Calculated properties

Within r²SCAN molecular dynamics, one impact of a neutral 14.3 eV Xe atom on bare Pt(111) (incident at 45° from the normal, on a line that passes 1.63 Å from Pt at the top and 1.95 Å from Pt at the top, slab at 0 K, depths below the host's highest atom, negative above it) (remark: one trajectory, not a mean) is found to have a kinetic energy carried by the projectile 1.3 fs into the trajectory of 14.36 eV, a kinetic energy carried by the projectile 16.5 fs into the trajectory of 14.40 eV, a kinetic energy carried by the projectile 30.6 fs into the trajectory of 14.43 eV, a kinetic energy carried by the projectile 44.7 fs into the trajectory of 14.35 eV, a kinetic energy carried by the projectile 59 fs into the trajectory of 13.95 eV and a kinetic energy carried by the projectile 73.5 fs into the trajectory of 12.82 eV. Within r²SCAN molecular dynamics, one impact of a neutral 25 eV Ar atom on Si(100)-(2×1), with one Br on each dimer atom (incident along the normal, aimed at a point 0.1 Å from the highest atom, which is Br, on a line that passes 0.10 Å from Br 2.1 Å above the top and 0.70 Å from Si at the top, slab at 0 K, depths below the host's highest atom, negative above it) (remark: one trajectory, not a mean) is found to have a kinetic energy carried by the projectile 48.8 fs into the trajectory of 4.62 eV. Within r²SCAN molecular dynamics, one impact of a neutral 8 eV He atom on bare (100) face of W (normal incidence, impact parameters 1.45 Å to top-layer W and 1.35 Å to W at depth 1.5 Å, slab at 0 K, depth measured from the topmost host atom, positive inward) (remark: one trajectory, not a mean) is found to have a kinetic energy carried by the projectile 0.7 fs into the trajectory of 7.96 eV, a kinetic energy carried by the projectile 4 fs into the trajectory of 7.85 eV, a kinetic energy carried by the projectile 7.3 fs into the trajectory of 7.60 eV, a kinetic energy carried by the projectile 10.8 fs into the trajectory of 7.00 eV, a kinetic energy carried by the projectile 14.5 fs into the trajectory of 5.24 eV and a kinetic energy carried by the projectile 15.3 fs into the trajectory of 4.80 eV.